{"formula": "Ag_Zr in a-Ru50Zr50", "case": "sample mean, one value per site", "xc": "RPBE on r2SCAN geometries", "remark": "not checked against measurements; a learned potential made the glass; only 1 site gave a value; sites were chosen for an easy hop of the host's atom", "binding energy of the solute–V_Zr pair at neighbouring sites (positive = bound) [eV]": -0.02}